First-principles data

Task: estimate the rev-vdW-DF2 result for the Mo_Si defect 4.4 Å beneath the Co/Si-terminated (100) surface of CoSi (remark: this method missed its lab check on pure metals; the clean slab may be magnetic).
Answer: substitution energy (Mo taken from solid Mo, Si returned to solid Si) 2.01 eV

Q: What does r²SCAN+rVV10 on rescaled rev-vdW-DF2 geometries give for Ta in place of one Ti atom 1.0 Å below the Si-terminated C54-TiSi2(111) surface (axes a < b < c) (remark: the same calculation in rev-vdW-DF2 missed its lab check on pure metals; the clean surface is partly reconstructed)?
A: The substitution energy (Ta taken from solid Ta, Ti returned to solid Ti) is 0.45 eV and the segregation energy (from the like site 4.7 Å deep, negative if this site is favored) is 0.19 eV.

Q: What does RPBE on rescaled rev-vdW-DF2 geometries give for Al/Co-terminated CoAl(110) with one outermost Al atom replaced by Mg (remark: the same calculation in rev-vdW-DF2 missed its lab check on pure metals)?
A: The substitution energy (Mg taken from solid Mg, Al returned to solid Al) is 0.93 eV and the segregation energy (from the like site 4.1 Å deep, negative if this site is favored) is -0.55 eV.

Task: estimate the r²SCAN+rVV10 on rescaled rev-vdW-DF2 geometries result for a single P_Si defect 0.5 Å beneath the Si-terminated t-MoSi2(112) surface (remark: the same calculation in rev-vdW-DF2 missed its lab check on pure metals).
Answer: substitution energy (P taken from gaseous PH3 minus 3/2 H2, Si returned to solid Si) -0.57 eV and segregation energy (from the like site 4.4 Å deep, negative if this site is favored) -0.51 eV

Q: What does rev-vdW-DF2 give for Ag in place of one Si atom in the top plane of the Si-terminated IrSi(011) surface (axes b < a < c) (remark: this method missed its lab check on pure metals)?
A: The substitution energy (Ag taken from solid Ag, Si returned to solid Si) is 1.89 eV.

Q: What does RPBE on rescaled rev-vdW-DF2 geometries give for substitutional In at a lattice site 4.0 Å below the stepped Mo(321) surface (remark: the same calculation in rev-vdW-DF2 missed its lab check on pure metals)?
A: The substitution energy (In taken from gaseous InH3 minus 3/2 H2, Mo returned to solid Mo) is -0.58 eV.

Task: estimate the BEEF-vdW on rescaled rev-vdW-DF2 geometries result for Pt in place of one W atom 2.2 Å below the W(110) surface (remark: the same calculation in rev-vdW-DF2 missed its lab check on pure metals).
Answer: substitution energy (Pt taken from solid Pt, W returned to solid W) 0.90 eV and segregation energy (from the like site 4.4 Å deep, negative if this site is favored) -0.04 eV

Task: estimate the rev-vdW-DF2 result for the (111) face of palladium with one fluorine atom incorporated substitutionally in its first atomic layer (F relaxes off the site) (remark: this method missed its lab check on pure metals).
Answer: substitution energy (F taken from gaseous HF minus ½ H2, Pd returned to solid Pd) 1.20 eV and segregation energy (from the like site 4.5 Å deep, negative if this site is favored) -1.51 eV